Compound & Space group & Method & Result & lab value \\
\hline
Hf2Y & R-3m & DFT-PBEsol & density 10.27 g/cc; average distance from each atom to its closest neighbor 3.093 Å; unit-cell edge length a 3.257 Å; unit-cell parameter c 23.56 Å; average of the 12 shortest interatomic distances from the Hf site 3.214 Å & - \\
C2Pd3Ru3Sc2 & P-4m2 & DFT-PBE & density 8.703 g/cc; average distance from each atom to its closest neighbor 2.227 Å; unit-cell edge length a 4.111 Å; unit-cell parameter c 8.314 Å; average of the 2 shortest interatomic distances from the Pd site 2.071 Å & - \\
NaCd4P3 & R-3m & DFT-PBEsol & density 5.311 g/cc; average distance from each atom to its closest neighbor 2.637 Å; unit-cell edge length a 4.312 Å; unit-cell parameter c 32.94 Å; average of the 12 shortest interatomic distances from the Na site 3.236 Å & - \\
PbSe & I4/mmm & rev-vdW-DF2 & density 8.094 g/cc; average distance from each atom to its closest neighbor 3.080 Å; unit-cell edge length a 4.355 Å; unit-cell parameter c 6.190 Å; minimum nearest-neighbour distance for Pb 3.080 Å & PbSe (cubic, Fm-3m): density = 8.15 g/cm³ \\
Ba2F3Ir2N3 & Fmm2 & DFT-PBE & density 6.341 g/cc; average distance from each atom to its closest neighbor 2.237 Å; unit-cell edge length a 7.884 Å; unit-cell parameter c 7.330 Å; average of the 3 shortest interatomic distances from the Ir site 1.838 Å & - \\
CuMgOS & Pmmm & DFT-PBE & density 3.793 g/cc; average distance from each atom to its closest neighbor 2.159 Å; unit-cell edge length a 3.402 Å; lattice parameter b 3.781 Å; unit-cell parameter c 4.625 Å; average of the 8 shortest interatomic distances from the Mg site 2.707 Å & - \\
BSW4 & I-4m2 & DFT-PBE & density 15.01 g/cc; average distance from each atom to its closest neighbor 2.241 Å; unit-cell edge length a 4.585 Å; unit-cell parameter c 8.190 Å; average of the 6 shortest interatomic distances from the B site 2.265 Å & - \\
In3Ga2Sb4As & R3m & DFT-PBE & density 5.316 g/cc; average distance from each atom to its closest neighbor 2.723 Å; unit-cell edge length a 4.518 Å; unit-cell parameter c 55.44 Å; average of the 4 shortest interatomic distances from the Sb site 2.803 Å & - \\
Cd13Cs & Fm-3c & DFT-PBEsol & density 8.087 g/cc; average distance from each atom to its closest neighbor 2.956 Å; unit-cell edge length a 13.78 Å; average of the 24 shortest interatomic distances from the Cs site 3.998 Å & a = 13.92 Å (NaZn13 type) \\
GeNi3Si3V & Pm & DFT-PBE & density 6.163 g/cc; average distance from each atom to its closest neighbor 2.359 Å; unit-cell edge length a 5.669 Å; lattice parameter b 2.929 Å; unit-cell parameter c 6.231 Å; lattice parameter β (conventional cell) 90.50 deg & - \\
CTiO4 & Pmn21 & DFT-PBE & density 2.513 g/cc; average distance from each atom to its closest neighbor 1.511 Å; unit-cell edge length a 2.652 Å; lattice parameter b 10.28 Å; unit-cell parameter c 6.003 Å; average of the 6 shortest interatomic distances from the C site 2.084 Å & - \\
CGeTiW & R3m & DFT-PBE & density 9.627 g/cc; average distance from each atom to its closest neighbor 2.275 Å; unit-cell edge length a 3.107 Å; unit-cell parameter c 19.58 Å; average of the 12 shortest interatomic distances from the Ge site 2.951 Å & - \\